DFT results

Na8Mn5O10 (space group Cm, no. 8) by r2SCAN -> max. atomic spin moment ms 3.340 μ_B
zinc-blende InP (space group F-43m, no. 216), +0.8% uniaxial strain along [001] by PET-OMat-S+D3(BJ) (machine-learned potential) -> strain energy 0.316 meV per atom, uniaxial stress (tension positive) 0.459 GPa
D022 TaAl3, -2% uniaxial strain along [110] by EAM (force field) -> lowest zone-centre optic mode frequency (negative when imaginary) 104.2 1/cm
NbCrP (space group Pnma, no. 62) by PBE -> enthalpy of formation -0.75 eV atom⁻¹
Fe2CoNi (space group P4/mmm, no. 123) by revTPSS -> magnetic moment per atom 1.81 μB per atom
InGaP2 (space group P3m1, no. 156), +5.4% shear strain between [1-100] and [11-20] by GFN1-xTB (tight binding) -> strain energy 7.260 meV per atom, shear stress τ 1.800 GPa
LaYSc2O6 (space group P-6m2, no. 187), +3% uniaxial strain along [1-100] by PBE -> strain energy 5.732 meV per atom, uniaxial stress (tension positive) 4.360 GPa
BiTaC2 (space group P63mc), on the lattice of BiVC2 by HSE03 -> calculated energy band gap 0.96 eV
LiLaAg2 (space group P4/mmm) by PET-OMAD-S (machine-learned potential) -> average volume per atom 22.9 Å³/atom
TiVSi2 (space group Immm, no. 71) by PBEsol -> average volume per atom 13.4 Å³/atom
VWSSe3 (space group P3m1, no. 156), +2% biaxial strain in the (0001) plane by PBE -> calculated energy band gap 0.00 eV
HfTi3Si2Ge2 (space group Pm, no. 6), at 1.5 GPa by PBEsol -> average volume per atom 15.5 Å³/atom